Calculations on tetragonal HfRh₄Ga₃ (No. 123) with r2SCAN yield a lattice constant a of 4.185 Å and a c-axis lattice parameter of 6.582 Å.
With optB88-vdW, we obtain for the trigonal TaWMo₂P₄ (112̄0) surface (No. 156) (8.1 Å film) a density of states N(E) averaged over approximately E_F ± 0.2 eV of 0.825 states/eV per atom.
With MACE-MPA-0 (machine-learned potential), we obtain for Ag_Pt in rhombohedral PtCu₆ (No. 166) (1 in 4) an energy of substitution of 0.83 eV.
Calculations on neutral Ti_Mg (site 2 of 2) in cubic Mg₇TiH₁₆ (No. 225) (24-atom cell, from the pure elements) with r2SCAN yield a defect formation enthalpy ΔH_f of -1.26 eV.
With r2SCAN, we obtain for monoclinic TaSi₂C₃ (No. 8) a density of states N(E) averaged over approximately E_F ± 0.4 eV of 0.250 states/eV per atom.
With r²SCAN+rVV10, we obtain for orthorhombic Ba₂CuO₃ (No. 71) a formation energy from the elements of -2.25 eV/atom.
With PBEsol, we obtain for orthorhombic Ir₂S₃ (iridium sesquisulfide) (No. 60) a hole eff. mass (directional harmonic avg.) of 0.801 m₀.
Calculations on neutral V_Cl in trigonal InCdTiCl₆ (No. 149) (27-atom cell, from the pure elements) with PBEsol yield a defect formation enthalpy ΔH_f of 2.88 eV.